Simulation summary

Task: estimate the HSE06-D3(BJ)//r2SCAN+rVV10 result for a neutral Sb atom on N's site in clean AlN(0001) slab with Al adatoms in 2×2 periodicity (1.00 nm² supercell) (remark: r2SCAN+rVV10 missed its lab check; includes a rearrangement of the surface).
Answer: segregation energy from the sixth atomic layer to the second atomic layer (negative if favourable) -7.62 eV and segregation energy from the sixth atomic layer to the fourth atomic layer (negative if favourable) -1.09 eV

Task: estimate the HSE06-D3(BJ)//r2SCAN+rVV10 result for the reaction H2(g) + Cl* → H* + HCl(g) (exchange with a surface group; the molecule's H atom bonds to the surface group's Cl atom, and the rest of the molecule stays on the surface) at a surface Ga atom on otherwise clean GaAs(111)A-2×2 (a neighbouring As bears H, 1.66 nm² cell) (remark: not checked against measurements).
Answer: surface reaction barrier from the adsorbed reactant, E_act 0.98 eV, apparent activation energy (TS relative to the separated reactants) 0.87 eV, barrier for the back reaction out of an intermediate 0.64 eV and energetic span δE, max(E_j − E_i) with state j after state i, desorption included 1.30 eV

Task: estimate the r2SCAN result for Mn substituting for Ni at the (011) twin boundary in MnP-type NiSi (1.51 solute atoms per nm²) (remark: the functionals differ on the solute's moment).
Answer: manganese solute magnetic moment 1.51 μB

Q: What does PBEsol ΔSCF on r2SCAN+rVV10 geometries give for a C atom (in CH3; bonded to 3 H, and to In of the surface) of the adsorbed product of the step InMe3 → InMe2* + Me* on bare InAs(110) (coverage 0.64 per nm²) (remark: its lab check passed, but had no case like this; the product may have lower forms)?
A: The C 1s core-level binding energy (CLBE, from the surface's pre-adsorption vacuum level, aligned to one measured peak) is 287.87 eV.

Task: estimate the PBEsol on HSE06 geometries result for Mg on Si's site next to P on C's site in 4H-SiC (P63mc) (4H polytype, charge +2, spin 3/2, on the quasi-cubic site of C and the quasi-cubic site of Si, about C3v symmetry, nucleus: P with 3 Si at 2.17 Å and 1 Mg at 2.39 Å, part of the defect, 3.18 Å from the atom with the most spin).
Answer: spin density integrated over the atom's Voronoi cell 0.199 electrons

Task: estimate the r2SCAN+rVV10 result for an O vacancy near the interface between amorphous Al2O3 and monolayer WSe2, Al2O3 on top (1.7 Å into the a-Al2O3 from interface 1) (remark: one site in one model; shallow levels aren't counted).
Answer: q (stable for all E_F in the 1L-WSe2 gap) 0.00 e

Task: estimate the rev-vdW-DF2 result for atomic Cl adsorbed on Al-terminated Ni2Al3(10-11) (remark: this method missed its lab check on binding energies).
Answer: Gibbs adsorption energy within the harmonic approximation at 200 °C and 10 Pa -3.37 eV, Gibbs adsorption energy within the harmonic approximation at 300 °C and 10 Pa -3.17 eV and Gibbs adsorption energy within the harmonic approximation at 400 °C and 10 Pa -2.97 eV

Task: estimate the harmonic transition-state theory on r2SCAN+rVV10//rev-vdW-DF2 result for the reaction Al(CH3)2Cl* → Al(CH3)Cl* + CH3* on Al-terminated θ-CuAl2(001) precovered with 2.2 Me-amd per nm² (1.83 nm² cell, Me-amd: N,N'-dimethylacetamidinate) (remark: the same calculation in rev-vdW-DF2 missed its lab check on clean surfaces' barriers; the layer has a lower arrangement that the search missed; the barrier may be too high, as the path starts above the reactants' lowest state; counts from the reactant's rearranged layer; the top may be too high, as its layer is in a higher form than the reactant's; may be too fast, as any rise to the separated fragments isn't counted).
Answer: log10 of the reactive sticking coefficient at 300 °C, neglecting site blocking by the layer -0.2